Calculated properties

## bare Ru(0001) versus AlN(0001), with NH2 on three in four of the top Al atoms and NH3 on the rest, initial uptake of bis(ethylcyclopentadienyl)ruthenium after the inhibitor butanal (100 Pa; a layer with a one-molecule gap in each cell wherever it stays), precursor at 10 Pa
transition-state theory on r²SCAN+rVV10 (no better than guessing on published processes) results
remark: this method missed its lab check on sticking probabilities; first steps on ideal surfaces, not a film's selectivity; this approach missed its lab check on selectivity; uptake on AlN is rough; uptake on Ru(0001) may be too high
lg of the substrate-to-substrate uptake rate ratio, Ru(0001) divided by AlN, T = 150 °C: 36.6
lg of the substrate-to-substrate uptake rate ratio, Ru(0001) divided by AlN, T = 250 °C: 30.5
lg of the substrate-to-substrate uptake rate ratio, Ru(0001) divided by AlN, T = 350 °C: 26.2